Calculated properties

Calculations on Cs2Rb2AuI2Cl in P2/m with r2SCAN meta-GGA yield a highest Gamma-point phonon wavenumber of the calculated cell of 116.3 cm-1 and an enthalpy of mixing ΔH_mix from the P2/m end members Rb4AuI2Cl and Cs4AuI2Cl of 11.05 meV per atom. With MACE-MPA-0 (machine-learned potential), we obtain for D022 VPt3 (under biaxial strain of +2% in the (100) plane) an energy relative to the unstrained structure of 10.95 meV per atom and an average in-plane normal stress (+ tensile, − compressive) of 5.537 GPa. Calculations on wurtzite-stannite Ag2ZnSiS4 ((001) in-plane biaxial strain of +2%, no out-of-plane cell relaxation) with HSE06 hybrid DFT yield a calculated energy band gap of 2.47 eV. As measured, unstrained Ag2ZnSiS4 (Pc) has an optical gap of 3.28 eV. Calculations on Sn2CuIn in P4/mmm (on the lattice of Ag2CuIn) with r2SCAN-L (remark: doubtful) yield a Fermi velocity averaged over the Fermi surface of 11.32 10⁵ m/s.